First-principles data

crystal; system; functional; remark; result
amorphous InZnO_x (In/Zn = 1/2); "O atom (bonded to 1 In and 3 Zn; 3.00 Å from the defect) at an O vacancy (charge 0; the missing O was bonded to 4 Zn; nearest metals Zn at 1.4 Å, Zn at 1.6 Å, Zn at 1.7 Å, Zn at 2.3 Å and Zn at 3.1 Å)"; HSE06 on r²SCAN geometries; "such values missed their lab check; a learned potential made the glass"; ¹⁷O quadrupolar coupling constant C_Q -3.12 MHz
amorphous In-Ga-Zn oxide (In:Ga:Zn = 2:3:1); "O atom (bonded to 2 Ga and 1 Zn; 3.51 Å from the defect) at an O vacancy (charge +2; the missing O was bonded to 1 In, 1 Ga and 1 Zn; nearest metals Zn at 1.7 Å, Ga at 1.9 Å, In at 2.3 Å, Ga at 3.5 Å and Ga at 3.8 Å)"; HSE06 on r²SCAN geometries; "such values missed their lab check; a learned potential made the glass"; ¹⁷O quadrupolar coupling constant C_Q 6.26 MHz
amorphous InGaO_x (In/Ga = 2/1); "O atom (bonded to 3 In; 3.29 Å from the defect) at an O vacancy (charge 0; the missing O was bonded to 3 In; nearest metals In at 1.6 Å, In at 1.9 Å, In at 2.3 Å, In at 3.3 Å and In at 3.5 Å)"; LAK on r²SCAN geometries; "such values missed their lab check; a learned potential made the glass; the sign means little, as η is near 1"; ¹⁷O quadrupolar coupling constant C_Q -3.21 MHz
amorphous InGaO_x (In/Ga = 1/1); "O atom (bonded to 2 In and 2 Ga; 2.67 Å from the defect) at an O vacancy holding two H (charge 0; as two H on metals; the missing O was bonded to 3 Ga; nearest metals Ga at 1.6 Å, Ga at 2.1 Å, Ga at 2.4 Å, In at 3.3 Å and Ga at 3.4 Å)"; r2SCAN meta-GGA; "such values missed their lab check; a learned potential made the glass; includes a lasting rearrangement of the glass"; "¹⁷O quadrupolar coupling constant C_Q 2.86 MHz; electric-field-gradient (EFG) asymmetry η 0.23"
amorphous In-Ga-Zn oxide (In:Ga:Zn = 1:2:1); O atom (bonded to 1 In, 1 Ga and 1 Zn at 1.84 to 2.04 Å), defect-free, quenched sample 8; r2SCAN meta-GGA; "such values missed their lab check; a learned potential made the glass"; "¹⁷O quadrupolar coupling constant C_Q 5.60 MHz; electric-field-gradient (EFG) asymmetry η 0.42"
amorphous InZnO_x (In/Zn = 5/1); "O atom (bonded to 2 In and 2 Zn; 2.86 Å from the defect) at an O vacancy holding one H (charge -1; as H on metal; the missing O was bonded to 4 In; nearest metals In at 1.7 Å, In at 2.4 Å, In at 2.4 Å, In at 2.8 Å and Zn at 3.4 Å)"; LAK on r²SCAN geometries; "such values missed their lab check; a learned potential made the glass; metals trap two of the electrons, and in HSE06 such forms are almost never as stable as charge +1"; ¹⁷O quadrupolar coupling constant C_Q -1.78 MHz
amorphous In-Ga-Zn oxide (In:Ga:Zn = 3:2:1); "O atom (bonded to 2 In and 1 Ga; 2.68 Å from the defect) at interstitial H (charge -1; as H on metal; nearest metals Zn at 1.8 Å, In at 1.9 Å, Ga at 2.6 Å, Ga at 3.0 Å and In at 3.0 Å)"; r2SCAN meta-GGA; "such values missed their lab check; a learned potential made the glass; usually not the lowest form at this charge"; "¹⁷O quadrupolar coupling constant C_Q 4.77 MHz; electric-field-gradient (EFG) asymmetry η 0.35"
non-crystalline In–Ga–Zn oxide with [In]:[Ga]:[Zn] = 2:1:1; "O atom (bonded to 3 In and 1 Zn; 3.78 Å from the defect) at an O vacancy holding one H (charge -1; as H on metal; the missing O was bonded to 2 In and 1 Ga; nearest metals In at 2.0 Å, In at 2.1 Å, Ga at 2.1 Å, Zn at 2.7 Å and Zn at 3.2 Å)"; HSE06 on r²SCAN geometries; "such values missed their lab check; a learned potential made the glass; it may ionize in a larger cell; metals trap two of the electrons, and in HSE06 such forms are almost never as stable as charge +1"; ¹⁷O quadrupolar coupling constant C_Q -2.20 MHz
non-crystalline In–Ga–Zn oxide with [In]:[Ga]:[Zn] = 2:1:3; "O atom (bonded to 1 Ga and 2 Zn; 2.86 Å from the defect) at an O vacancy holding two H (charge 0; as two H on metals; the missing O was bonded to 1 Ga and 3 Zn; nearest metals Zn at 1.9 Å, Zn at 2.0 Å, Zn at 2.5 Å, Ga at 3.2 Å and Zn at 3.3 Å)"; HSE06 on r²SCAN geometries; "such values missed their lab check; a learned potential made the glass"; ¹⁷O quadrupolar coupling constant C_Q 5.09 MHz
amorphous GaZnO_x (Ga/Zn = 5/1); "O atom (bonded to 3 Ga; 3.83 Å from the defect) at an O vacancy holding one H (charge +1; as H on metal; the missing O was bonded to 3 Ga; nearest metals Ga at 1.6 Å, Ga at 1.9 Å, Ga at 3.0 Å, Ga at 3.2 Å and Ga at 3.6 Å)"; r2SCAN meta-GGA; "such values missed their lab check; a learned potential made the glass; includes a lasting rearrangement of the glass"; "¹⁷O quadrupolar coupling constant C_Q 6.10 MHz; electric-field-gradient (EFG) asymmetry η 0.75"
non-crystalline In–Ga–Zn oxide with [In]:[Ga]:[Zn] = 1:4:1; "O atom (bonded to 2 Ga and 1 Zn; to 3 Ga and 1 Zn without the defect; 3.08 Å from the defect) at interstitial H (charge -1; as a hydroxyl; nearest metals Ga at 2.2 Å, Ga at 2.7 Å, Ga at 2.7 Å, Ga at 2.8 Å and In at 3.0 Å)"; HSE06 on r²SCAN geometries; "such values missed their lab check; a learned potential made the glass; metals trap two of the electrons, and in HSE06 such forms are almost never as stable as charge +1; includes a lasting rearrangement of the glass"; ¹⁷O quadrupolar coupling constant C_Q -3.35 MHz
glassy Ga2O3; O atom (bonded to 3 Ga at 1.79 to 1.95 Å), melt-quench model no. 8, without defects; HSE06 on r²SCAN geometries; "such values missed their lab check; a learned potential made the glass"; ¹⁷O quadrupolar coupling constant C_Q 5.28 MHz